Q: What does r2SCAN with spin-orbit coupling give for Ta4C3S2 [R3m]?
A: The r2SCAN average energy separation of spin-split bands at the Fermi level is 50 meV.